Simulation summary

ordered Mg0.75Zn0.25O (C2/m), -1.2% equibiaxial strain in (001)
functional: vdW-DF-C09
volume: 9 Å^3/atom

Ga3AlAs4 (Pm)
functional: PBEsol
volume: 23 Å^3/atom

HfZrTi2W8 (P3m1), -1.2% equibiaxial strain in (0001)
functional: r²SCAN
volume: 18 Å^3/atom

MgPb5Se3Te3 (P3m1)
functional: PBE+D3(BJ)
volume: 39 Å^3/atom